First-principles data

Calculations on a neutral Zr-on-Hf antisite in HfZrSe2Te2 (space group P2/m) (24-atom cell, from the pure elements) with MS2 (remark: doubtful: it includes the strain energy of another functional's geometry) yield a ΔEf of -0.19 eV.
Calculations on the (100) surface of FeCl2 (space group P42/mnm) (8.9 Å film) with GGA-PBE (remark: not the ground state; doubtful) yield an electronic density of states near the Fermi level (within about 0.2 eV) of 0.917 states/eV per atom.